Calculated properties

the reaction Si3H8* → SiH3SiH2* + SiH3* on Si-terminated C54-TiSi2(111) precovered with 10.3 Cl per nm², 1.36 nm² cell by harmonic transition-state theory on RPBE//rev-vdW-DF2 (remark: the layer has a lower arrangement that the search missed; the saddle has no imaginary mode on a rigid slab; the surface itself rearranges; counts from the reactant's rearranged layer; the top may be too high, as its layer is in a higher form than the reactant's; may include a further rebuilding of the surface) => log10 of the reactive sticking probability at 300 °C, assuming no blocking by the layer -38.1
the reaction MoF6* → MoF5* + F* on Mo(110) precovered with 10.7 H per nm², 1.12 nm² cell by harmonic transition-state theory on r2SCAN+rVV10//rev-vdW-DF2 (remark: the same calculation in rev-vdW-DF2 missed its lab check on clean surfaces' barriers; the barrier may be too low, as DFT didn't follow the whole path; no saddle was found on the path; may be too fast, as any rise to the separated fragments isn't counted) => log10 of the reactive sticking probability at 300 °C, assuming no blocking by the layer 0.0
CH$_{3}$OH* → CH$_{3}$O* + H* on Rh(111) precovered with 6.0 CO/nm², lateral cell area: 1.01 nm² by harmonic transition-state theory on rev-vdW-DF2 (remark: this method missed its lab check on clean surfaces' barriers; any barrier to entering the layer is left out) => log10 of the reactive sticking probability at 300 °C, assuming no blocking by the layer -3.1
RuO$_{3}$(a) → RuO$_{2}$(a) + O(a) on the Ru(0001) surface with a preadsorbed oxygen density of 9.8 atoms/nm², lateral cell area: 1.02 nm² by harmonic transition-state theory on RPBE//rev-vdW-DF2 (remark: any barrier to entering the layer is left out) => log10 of the reactive sticking probability at 300 °C, assuming no blocking by the layer 0.0
surface reaction SiH$_{2}$I$_{2}$_ad → SiH$_{2}$I_ad + I_ad on Si-terminated MoSi$_{2}$(112) (tetragonal phase) in the presence of 12.1 coadsorbed O per nm², lateral cell area: 1.24 nm² by harmonic transition-state theory on r2SCAN+rVV10//rev-vdW-DF2 (remark: the same calculation in rev-vdW-DF2 missed its lab check on clean surfaces' barriers; the layer has a lower arrangement that the search missed; the barrier may be too high, as the path starts above the reactants' lowest state; the surface itself rearranges; the layer rearranges into a higher form than its reference, and a lower one may exist; may include a further rebuilding of the surface) => log10 of the reactive sticking probability at 300 °C, assuming no blocking by the layer -28.0
reaction AlH3(N(CH3)3)* → AlH2(N(CH3)3)* + H* on Ir(111) precovered with 11.6 Al per nm², lateral cell area: 1.03 nm² by harmonic transition-state theory on optB88-vdW//rev-vdW-DF2 (remark: the same calculation in rev-vdW-DF2 missed its lab check on clean surfaces' barriers; the surface itself rearranges; the search may have missed a lower arrangement of the layer; no saddle, as the path falls straight to the products; may be too fast, as any rise to the separated fragments isn't counted) => log10 of the reactive sticking probability at 300 °C 0.0